DFT results

| compound | symmetry | system | method | direction-averaged surface stress (tensile positive) [N/m] |
|---|---|---|---|---|
| NiPdSi2 | P21/m | (001) surface, ending in Si over Pd | r²SCAN | 0.3 |
| D022 VPd3 | I4/mmm | (001) surface, ending in half a plane of Pd over VPd | r²SCAN | 1.9 |
| MgAg$_{2}$GeS$_{4}$(110) slab | I-4 | terminated by a half-occupied layer of AgMg, with S beneath | r²SCAN | 0.4 |
| TiNb5C4 | C2/m | (001) surface, ending in half a plane of Nb over Nb and C | r²SCAN | 1.1 |
| AlGaCo$_{2}$(100) slab | Fm-3m | terminated by a half-occupied layer of GaAl, with 2 Co beneath | r²SCAN | 2.5 |
| IrSr(110) slab | Cmcm | Sr-terminated, with Ir beneath | r²SCAN | 1.6 |
| Fe$_{3}$Ca$_{2}$O$_{8}$(01-1) slab | P-1 | O-terminated, with O and Ca beneath | r²SCAN+U | 1.2 |
| Mg$_{4}$CaSi$_{3}$(001) slab | P4/mmm | terminated by a half-occupied layer of Ca, with Si beneath | r²SCAN | 0.8 |